DFT-PBE gives O8 Ti3 Zr1 (I-42m, No. 121) a direction-averaged optical dielectric constant of 7.067.

DFT-PBE gives cubic perovskite CsCdF3 a direction-averaged optical dielectric constant of 2.592, a n_avg (long-wavelength limit, mean over directions) of 1.610 and a refractive index difference ne − no of 0.000.

DFT-PBE gives Na3SbS4 (I-43m) a direction-averaged optical dielectric constant of 4.733, a n_avg (long-wavelength limit, mean over directions) of 2.176 and a refractive index difference ne − no of 0.000.

DFT-PBE gives Ba6 Bi1 N2 Sb1 (P-6m2, No. 187) (remark: doubtful) a direction-averaged optical dielectric constant of 11.07 and a n_avg (long-wavelength limit, mean over directions) of 3.328.

DFT-PBEsol predicts that Mg6SbPAs2 (Fmm2) (remark: doubtful) has a direction-averaged optical dielectric constant of 9.111 and a n_avg (long-wavelength limit, mean over directions) of 3.018.

DFT-PBE predicts that Mg2 S1 Te1 (P-6m2, No. 187) (remark: doubtful) has a direction-averaged optical dielectric constant of 7.202 and a n_avg (long-wavelength limit, mean over directions) of 2.684.

DFT-PBE predicts that defect chalcopyrite CdGa2Se4 (I-4) has a direction-averaged optical dielectric constant of 7.441 and a n_avg (long-wavelength limit, mean over directions) of 2.728. As measured, it has an electronic permittivity of 6.2 (along c).

DFT-PBEsol gives Cs3 Cu1 O1 (P6_3/mmc, No. 194) a direction-averaged optical dielectric constant of 5.328.

DFT-PBEsol predicts that rock-salt RbCl (Fm-3m, No. 225) has a direction-averaged optical dielectric constant of 2.394, a n_avg (long-wavelength limit, mean over directions) of 1.547 and a refractive index difference ne − no of 0.000. Experiment gives it an electronic permittivity of 2.19 (rock-salt, square of optical refractive index) and a refractive index of 1.49 (rocksalt, single crystal).

DFT-PBEsol gives half-Heusler LiZnP (remark: doubtful) a direction-averaged optical dielectric constant of 10.01 and a n_avg (long-wavelength limit, mean over directions) of 3.164.

DFT-r2SCAN gives SnSiGe2O8 (C2) a direction-averaged optical dielectric constant of 2.759 and a n_avg (long-wavelength limit, mean over directions) of 1.661.

DFT-PBEsol predicts that B3 Li1 Mg4 N6 (Im-3m, No. 229) (remark: doubtful) has a direction-averaged optical dielectric constant of 4.732 and a n_avg (long-wavelength limit, mean over directions) of 2.175.